Computed values

With r²SCAN+rVV10, we obtain for Pb3Te2I2 (No. 12) an electron density of states mass of 0.51 m_e, an effective density of conduction states at 300 K of 9e+18 per cm³, a distance to the next conduction band of 0.27 eV, a hole mass of 0.24 m_e, a hole density of states mass of 0.59 m_e and an effective density of valence states at 300 K of 1.1e+19 per cm³.
Calculations on BaTi6O12 (No. 12) with r²SCAN+U yield an electron density of states mass of 5.3 m_e, an effective density of conduction states at 300 K of 3.1e+20 per cm³, a distance to the next conduction band of its spin of 0.00 eV, a distance to the conduction bottom of the other spin of 0.18 eV, a hole mass of 7.4 m_e and a hole density of states mass of 8.1 m_e.
Calculations on ZnN4H8Cl2 (No. 12) with r²SCAN+rVV10 yield an electron density of states mass of 1.1 m_e, an effective density of conduction states at 300 K of 3e+19 per cm³, a distance to the next conduction band of 1.64 eV, a hole mass of 2.3 m_e, a hole density of states mass of 2.7 m_e and an effective density of valence states at 300 K of 1.1e+20 per cm³.
With r2SCAN meta-GGA, we obtain for La2SiO5 (No. 14) an electron density of states mass of 14 m_e, an effective density of conduction states at 300 K of 1.3e+21 per cm³, a distance to the next conduction band of 0.00 eV, a hole mass of 2.7 m_e, a hole density of states mass of 2.5 m_e and an effective density of valence states at 300 K of 1e+20 per cm³.
With r²SCAN+rVV10, we obtain for RbBiSiS4 (No. 14) an electron density of states mass of 0.77 m_e, an effective density of conduction states at 300 K of 1.7e+19 per cm³, a distance to the next conduction band of 0.00 eV, a hole mass of 2.5 m_e, a hole density of states mass of 5.2 m_e and an effective density of valence states at 300 K of 3e+20 per cm³.
Calculations on Y3CoAlS7 (P63) with r2SCAN meta-GGA yield an electron density of states mass of 4.5 m_e, an effective density of conduction states at 300 K of 2.4e+20 per cm³, a distance to the next conduction band of its spin of 0.47 eV, a hole mass of 5.4 m_e, a hole density of states mass of 4.8 m_e and an effective density of valence states at 300 K of 2.7e+20 per cm³.
Calculations on Na3Ce2NpSe6 (C2/m) with r²SCAN+rVV10 yield an electron density of states mass of 1.1 m_e, an effective density of conduction states at 300 K of 2.9e+19 per cm³, a distance to the next conduction band of its spin of 0.08 eV, a distance to the conduction bottom of the other spin of 0.32 eV, a hole density of states mass of 17 m_e and an effective density of valence states at 300 K of 1.8e+21 per cm³.
Calculations on AlF3 (No. 65) with r2SCAN meta-GGA yield an electron density of states mass of 0.59 m_e, an effective density of conduction states at 300 K of 1.1e+19 per cm³, a distance to the next conduction band of 4.51 eV, a hole mass of 3.9 m_e, a hole density of states mass of 5.5 m_e and an effective density of valence states at 300 K of 3.2e+20 per cm³.
Calculations on C6H14Cl3N2NaO8 (No. 2) with r²SCAN+rVV10 yield an electron density of states mass of 7.1 m_e, an effective density of conduction states at 300 K of 4.8e+20 per cm³, a distance to the next conduction band of 0.05 eV, a hole mass of 5.0 m_e, a hole density of states mass of 6.0 m_e and an effective density of valence states at 300 K of 3.7e+20 per cm³.
Calculations on MgFeF6 (No. 2) with r²SCAN+U yield an electron density of states mass of 9.2 m_e, an effective density of conduction states at 300 K of 7e+20 per cm³, a distance to the next conduction band of its spin of 1.82 eV, a hole mass of 23 m_e, a hole density of states mass of 18 m_e and an effective density of valence states at 300 K of 1.9e+21 per cm³.
Calculations on Y(TeO3)F (No. 11) with r2SCAN meta-GGA yield an electron density of states mass of 1.8 m_e, an effective density of conduction states at 300 K of 6e+19 per cm³, a distance to the next conduction band of 1.45 eV, a hole mass of 2.2 m_e, a hole density of states mass of 6.3 m_e and an effective density of valence states at 300 K of 4e+20 per cm³.
Calculations on YZr9O20 (No. 1) with r2SCAN meta-GGA yield an electron density of states mass of 8.9 m_e, an effective density of conduction states at 300 K of 6.6e+20 per cm³, a distance to the next conduction band of its spin of 3.57 eV, a distance to the conduction bottom of the other spin of 3.60 eV, a hole mass of 4.2 m_e and a hole density of states mass of 9.5 m_e.